DFT results

underdense amorphous InGaZnO4 of density 4.75 g/cm³, interstitial H (charge 0; as H on metal; nearest metals Zn at 1.7 Å, In at 2.6 Å, In at 2.8 Å, In at 3.0 Å and Ga at 3.2 Å) / LAK on r2SCAN geometries (remark: not checked against measurements; a learned potential made the glass; the structure isn't a minimum in HSE06; this form is never the stable one in HSE06) / standard deviation of the whole ESR pattern from In, Ga and H hyperfine splittings: 21.3 mT / standard deviation of the whole ESR pattern from In, Ga and H hyperfine splittings (without the nucleus that adds most): 11.7 mT / participation ratio of the spin (as a share of a cell of about 170 atoms): 0.034